Computed values

Formula; Symmetry; System; Theory; K0 [GPa]; experimental value
cubic silicon diphosphide (SiP2); Pa-3; keeping the GeP2 lattice; SevenNet-0 (machine-learned potential); 54; unstrained SiP2 (phase not stated): bulk modulus = 128.4 GPa (298 K)
cubic germanium ditelluride (GeTe2); Pa-3; -; r2SCAN meta-GGA; 37; -
tetragonal SnMgCs2Se4; I-42m; -; r2SCAN meta-GGA; 21; -
cubic Ta3Hf; Fm-3m; -; BEEF-vdW; 169; -
tetragonal Zn4Fe5Si; P4/mmm; -; PET-OMat-S (machine-learned potential); 137; -
tetragonal In2K3Br5; I4/mmm; -; PET-OMat-S (machine-learned potential); 15; -
Hg5ZnSe3Te3; P3m1; -; PET-MAD-S 1.6 (machine-learned potential); 43; -
tetragonal BiZrSc; P4/nmm; -; PET-OMat-S (machine-learned potential); 70; -
MoRu2Zn; Fm-3m; -; vdW-DF3-opt1; 266; -
trigonal magnesium antimonate (MgSb2O6); P-31m; -; HSE06 hybrid DFT; 129; -
tetragonal TiLi2MgS4; I-42m; -; MACE-MPA-0 (machine-learned potential); 36; -
rhombohedral Ge4SSeTe2; R3m; R3m site ordering, fraction of unlike pairs = 30%; PET-MAD-S 1.6 (machine-learned potential); 31; -
rhombohedral ZnLuPO; R-3m; -; MACE-MPA-0 (machine-learned potential); 110; -
rhombohedral Ag5Ti2; R-3m; -; MACE-MPA-0 (machine-learned potential); 88; -
tetragonal AlSc4Mg3; P4/mmm; -; r2SCAN meta-GGA; 58; -
Co3Fe; P63/mmc; -; PET-OMat-S (machine-learned potential); 141; -